First-principles data

Compound; Symmetry; Method; Result
CsCdCuSe2 (cesium cadmium copper selenide); Cmme, no. 67; DFT-HSE06; E_f -0.85 eV per atom
MgAl2Te4 (magnesium aluminum telluride); I-4, no. 82; PBEsol+D3(BJ); electron effective mass m* 0.21 m0